Simulation summary

Formula, Symmetry, System, Method, Remark, Result
ordered Hf0.5Zr0.5O2, Pc, "pair made of substitutional W on the Hf site and substitutional Al on the Zr site, polar orthorhombic phase, Hf and Zr in alternate (001) planes, charge +2, spin 1/2, about C1 symmetry, nucleus: Al with 6 O at 1.92 to 1.99 Å, part of the defect, 1.93 Å from the atom with the most spin", r²SCAN on HSE06 geometries, -, quadrupole coupling constant C_Q(²⁷Al) 3.17 MHz; site spin magnetisation (Voronoi-cell integration) -0.009 electrons
a-Si3N4 slab carrying 4.3 F and 4.3 NH per nm² of surface, -, "etch step (*N)2(*NH)SiF + HCl(g) → (*N)(*NH)SiClF + *NH (HCl breaking the Si-N back bond (to *N)), at the silicon atom that originally has one 1.59 Å Si-F bond and 1.69, 1.80 and 1.84 Å Si-N bonds, losing the 1.80 Å bond, 1.16 nm² per cell", r²SCAN+rVV10, "one patch of a glass that a learned potential made; one site of one small amorphous model; the surface is metastable, as it has a lower form", Si-Cl distance at the transition state (a bond that the reaction forms) 2.61 Å; N-H distance at the transition state (a bond that the reaction forms) 1.08 Å; chlorine–hydrogen separation in the transition state for the bond that breaks 1.93 Å; silicon–nitrogen separation in the transition state for the bond that breaks 2.06 Å